Simulation summary

compound & symmetry & case & theory & remark & result \\
\hline
shorted ZrO2-based FeCAP (Pca21 phase, (111) orientation) with CoSi2(111) electrodes terminated by silicon & - & film thickness 6 cation planes, fluorite-structured CoSi2 strained in-plane to match the film, atomically sharp interfaces, single-domain state, P measured from cubic fluorite & HSE06 band edges on the r2SCAN+rVV10 line-up & this method missed its lab check & electron injection barrier at the electrode from which the polarization points away 1.77 eV; conduction-band offset from the electrode Fermi level (P toward the interface) 1.85 eV; hole Schottky barrier height with polarization pointing away from the interface 3.78 eV; p-type SBH (polarization into the interface) 3.71 eV \\
F-covered TiN(100) at a coverage of 2.8 F atoms/nm², starting from the clean surface & - & reaction 1/2 F2(g) → F(surface), surface unit cell of 0.71 nm² & r2SCAN+rVV10 & not checked against measurements & coverage-averaged reaction energy, 0 → this coverage -4.62 eV; ΔEr averaged over the coverage interval starting at 1.4 nm⁻² and ending at this coverage -4.57 eV \\
V3B4 & Immm & axes a < b < c & r2SCAN + Boltzmann transport with electron-phonon scattering & this method missed its lab check & ρph along the a axis at 295 K 8.56 μΩ·cm; ρph along the b axis at 295 K 11.2 μΩ·cm; phonon-limited electrical resistivity along c at 295 K 10.6 μΩ·cm; resistivity due to phonon scattering at T = 295 K (1/σ_avg, with σ averaged over directions) 9.96 μΩ·cm; electron mean free path at 295 K, ρλ/ρph 9.39 nm \\
SiC & F-43m & intrinsic stacking fault on (111), with 2×10²⁰ free holes per cm³ & LDA on r2SCAN geometries & not checked against measurements & fault energy per unit area -3.0 mJ/m² \\
the aqueous cleavage of the Si-O bond of Si(OH)3-OSi(OH)3 (a cluster model of SiO2) by H3PO4 & - & 3 further explicit waters, etchant at 1 mol/L, a second alternative to the lowest path found, associative path & PBE0-D3(BJ)/SMD//B3LYP-D4 & this method missed its lab check & Δ‡G at 25 °C (greatest increase from the reactants or any preceding local minimum) 69.3 kJ mol⁻¹ \\
a-HfO2 with a surface OH coverage of 6.7 per nm² & - & reaction [C2H3O2]* + Hf(OtBu)4 → OtBu* + [C2H3O2]Hf(OtBu)3* (Hf(OtBu)4 = tetrakis(tert-butoxo)hafnium) at a full inhibitor layer of acetic acid (bound by AcOH + OH* → C2H3O2* + H2O; 6.7 per nm²), less one molecule per cell,, 1.19 nm² surface unit cell & rev-vdW-DF2//r2SCAN+rVV10 & not checked against measurements; from a constrained structure, not a true saddle; one patch of a glass that a learned potential made; other bonds change too & transition-state level, with the zero of energy at the separated reactants 1.11 eV \\
the reaction AlH2Cl* → AlHCl* + H* on Al/Co-terminated CoAl(110) & - & - & harmonic transition-state theory on RPBE//rev-vdW-DF2 & - & log10 of the forward rate coefficient in s⁻¹ at 200 °C 13.0; log10 of the forward rate coefficient in s⁻¹ at 300 °C 13.1; log10 of the forward rate coefficient in s⁻¹ at 400 °C 13.1; log10 of the reverse rate constant in s⁻¹ at 300 °C, per site at unit coverages 11.6; log10 of the reactive sticking probability at 300 °C 0.0 \\
pair of neutral I and Ta atoms in vacuum & - & energies in the center-of-mass system, collision at zero impact parameter, lowest state found & scalar-relativistic MP2 & not checked against measurements; lacks spin-orbit coupling, which matters here & distance of closest approach at 10 eV 1.775 Å; distance of closest approach at 30 eV 1.556 Å; distance of closest approach at 100 eV 1.264 Å \\
α-cristobalite SiO2(101) surface with 2.4 OSi(CH3)3 and 2.4 OH groups per nm² & - & Hf atom (bonded to 4 Cl, and to O of the surface) of intact adsorbed HfCl4, coverage 0.61 × 10¹⁴ cm⁻² & HSE06 ΔSCF on r2SCAN+rVV10 geometries & its lab check passed, but had no case like this; one of several forms of this termination; its calibration, in a metal, may not carry over; less sure for a transition metal in a compound & EB(Hf 4f7/2) (adsorbate-free surface E_vac = 0, calibrated to one experimental line) 22.76 eV \\
amorphous InGaZnO4 generated with a cooling rate of 270 K/ps & - & O atom (bonded to 1 In and 3 Zn; 3.93 Å from the defect) at interstitial H (charge -1; as a hydroxyl; nearest metals Ga at 2.3 Å, Ga at 2.3 Å, Zn at 2.4 Å, Zn at 2.5 Å and In at 3.2 Å) & DFT (r2SCAN) & not checked against measurements; a learned potential made the glass; metals trap two of the electrons, and in HSE06 such forms are almost never as stable as charge +1; includes a lasting rearrangement of the glass; without the cell's charged background, about 0.2 eV higher per unit of positive charge; with the core hole its sign may differ & O 1s BE shift (initial state only) vs. mean O BE of the defect-free film -0.05 eV; initial-state contribution to the O 1s binding energy shift, referenced to the same atom with no defect present 0.28 eV \\
HfO2/SiO2 on strained Si0.75Ge0.25(001) lattice-matched in plane to Si & - & Si atom (bonded to 2 Si at 2.39 to 2.45 Å and 1 Ge at 2.46 Å; 0.0 Å from the defect's centre; 0.1 Å into the Si0.75Ge0.25 from the Si0.75Ge0.25/SiO2 interface at the channel's upper face) at a Si dangling bond (backed by two Si and one Ge) (charge -1; 0.1 Å into the Si0.75Ge0.25 from the Si0.75Ge0.25/SiO2 interface at the channel's upper face) in a stack & HSE06 ΔSCF & atoms' shifts narrowly missed their lab check; one small model of the interface; the alloy is an ordered stand-in; the frozen core made Si's shifts 12% too large in test molecules & Si 2p CLS vs. the mean BE in the defect-free Si0.75Ge0.25 interior -1.17 eV \\
Mn substituting for Si at the (011) twin boundary in C54 TiSi2 & - & 0.88 solute atoms per nm², with a the shortest axis and c the longest & DFT (r2SCAN) & - & shortest Mn-Si contact 2.36 Å; shortest Mn-Ti contact 2.55 Å; Bader charge on the manganese solute 0.05 e; additional expansion perpendicular to the boundary plane vs. the clean boundary 0.02 Å \\